First-principles data

Mg₄Ag₃PtSb₄ (P4̄3m); PET-OMAD-S (machine-learned potential); bulk modulus 68 GPa
W₃NbRh₂ (Fmm2); PET-MAD-S 1.6 (machine-learned potential); bulk modulus 258 GPa
MnCoIrSn (Pmmm); r²SCAN (remark: doubtful: it relaxed to a cell whose proportions differ from the given one's by over 8%); bulk modulus 171 GPa
GdHBr₂ (P6₃/mmc); r2SCAN+D3(BJ); bulk modulus 28 GPa
YInF4 (C2/c); PET-MAD-S 1.6 (machine-learned potential); bulk modulus 17 GPa
K₃O₄F (I4/mmm); GGA-PBEsol; bulk modulus 27 GPa
TaOs₂In (Fm3̄m); GGA-PBEsol; bulk modulus 270 GPa
potassium diiodoaurate (P6₃/mmc); HISS+SOC; bulk modulus 7 GPa
ZnNiSb₂ (P3̄m1); GGA-PBEsol; bulk modulus 90 GPa
TiRhGa (P6₃/mmc); PET-OMAD-S (machine-learned potential); bulk modulus 166 GPa
BaTl₂S₄ (Cccm); GGA-PBEsol; bulk modulus 32 GPa
TlIrTe₂ (P3̄m1); HISS; bulk modulus 59 GPa
K₄HCl₂Br (P2/m); GGA-PBEsol; bulk modulus 16 GPa
Na₂Mg₂SbBi (P4mm); GGA-PBEsol; bulk modulus 27 GPa
HfTi₂GeO₈ (Cmmm); GGA-PBEsol; bulk modulus 225 GPa
La₂Zn₃Cd (P6̄m2); HSE; bulk modulus 47 GPa
MgCd₃Zn₃S₇ (R3m); GGA-PBEsol; bulk modulus 66 GPa
NbNi3Al4 (Pm); MACE-MPA-0 (machine-learned potential); bulk modulus 150 GPa
Nb₄Rh (I4/m); GGA-PBEsol; bulk modulus 206 GPa
AgInSiTe₄ (I4̄); PET-OMat-S (machine-learned potential); bulk modulus 25 GPa
magnesium boron nitride (P4/mmm); GGA-PBEsol; bulk modulus 121 GPa
TiNb₆In (Pm3̄); GGA-PBEsol; bulk modulus 169 GPa
NaCa₂InBr₆ (R3); HSE; bulk modulus 21 GPa
half-Heusler TiRhSb; vdW-DF; bulk modulus 127 GPa